Crystal	Case	Functional	Remark	¹⁷O NMR quadrupolar coupling parameter C_Q [MHz]
InGaZnO4 in a low-density amorphous state at 4.75 g/cm³	O atom (bonded to 2 Ga and 1 Zn; 3.77 Å from the defect) at an O vacancy holding one H (charge +1; as H on metal; the missing O was bonded to 2 In and 1 Zn; nearest metals In at 2.1 Å, Zn at 2.5 Å, In at 2.6 Å, Zn at 2.9 Å and Zn at 3.7 Å)	HSE06 on r²SCAN geometries	such values missed their lab check; a learned potential made the glass	4.73